DFT results

Task: estimate the rev-vdW-DF2 result for Zn(C2H5)* + H* → Zn* + C2H6* on the Ir(111) surface.
Answer: Zn-C distance in the transition state (breaking bond) 2.17 Å, C-H distance in the transition state (forming bond) 1.58 Å, magnitude of the transition state's imaginary frequency (rigid slab) 1113 cm-1, net Bader charge on the adsorbate in the transition state 0.51 e and zero-point correction to the forward barrier -0.06 eV

Task: estimate the rev-vdW-DF2 result for Zn(C2H5)* + H* → Zn* + C2H6* on the Co(0001) surface.
Answer: Zn-C distance in the transition state (breaking bond) 2.18 Å, C-H distance in the transition state (forming bond) 1.66 Å, magnitude of the transition state's imaginary frequency (rigid slab) 1161 cm-1, net Bader charge on the adsorbate in the transition state 0.19 e and zero-point correction to the forward barrier -0.09 eV

Q: What does rev-vdW-DF2 give for the reaction Zn(C2H5)2F* → Zn(C2H5)F* + C2H5* on Ru(0001)?
A: The Zn-C distance in the transition state (breaking bond) is 2.22 Å, the magnitude of the transition state's imaginary frequency (rigid slab) is 54 cm-1, the net Bader charge on the adsorbate in the transition state is -0.45 e and the zero-point correction to the forward barrier is 0.00 eV.

Q: What does rev-vdW-DF2 give for decomposition of adsorbed Zn(C2H5)2F to adsorbed Zn(C2H5)F and adsorbed C2H5 on the W(110) surface?
A: The Zn-C distance in the transition state (breaking bond) is 2.43 Å, the magnitude of the transition state's imaginary frequency (rigid slab) is 212 cm-1, the net Bader charge on the adsorbate in the transition state is -0.83 e and the zero-point correction to the forward barrier is -0.02 eV.

Task: estimate the rev-vdW-DF2 result for the decomposition of Zn(C2H5)* to Zn* + C2H5* over Ni(111).
Answer: Zn-C distance in the transition state (breaking bond) 2.18 Å, magnitude of the transition state's imaginary frequency (rigid slab) 149 cm-1, net Bader charge on the adsorbate in the transition state 0.16 e and zero-point correction to the forward barrier -0.06 eV